Simulation summary

RPBE gives Mn2Nb2TaSc in Imm2, no. 44 (under biaxial strain of -3% in the (001) plane) a density of states within about 0.2 eV of the Fermi level of 0.678 states/eV per atom.
DFT (PBEsol) predicts that WZr2HfC4 in Cm, no. 8 has a density of states within about 0.2 eV of the Fermi level of 0.296 states/eV per atom.
rev-vdW-DF2 gives CaInNH2 in P-6m2 a volume of 20.3 Å³ per atom.
DFT (r2SCAN) gives ZrV2Si2 in I4/mmm, no. 139 a density of states within about 0.2 eV of the Fermi level of 0.467 states/eV per atom.
MACE-MPA-0 (machine-learned potential) gives Ga3As2Sb in P3m1 a shear modulus (Hill average) of 26.38 GPa, a Young's modulus (Hill average) of 67.64 GPa, an elastic constant C11 of 92.79 GPa, an elastic constant C12 of 32.82 GPa, an elastic constant C13 of 26.81 GPa and an elastic constant C33 of 106.9 GPa.
PET-OMAD-S (machine-learned potential) predicts that HfW5CN5 in P3m1, no. 156 (remark: without LO-TO splitting) has a top optical phonon of 697 cm⁻¹.
PET-MAD-S 1.6 (machine-learned potential) predicts that a two-dimensional (2D) nanosheet of AsSbSTe2 (in-plane ε_xx = ε_yy = +3%) has an energy relative to the unstrained cell of 12.74 meV/atom and a mean in-plane stress, positive in tension of 2.289 N/m.
DFT (PBE) predicts that AlGa3InP5 in Imm2, no. 44 has a volume of 21.9 Å³ per atom.